{"formula": "NiCo2GeSi2", "sg": "P4mm", "case": "on the lattice of RuCo2GeSi2", "xc": "PBEsol", "lowest Γ-point phonon frequency excluding acoustic modes (imaginary reported as negative) [cm-1]": 65.20}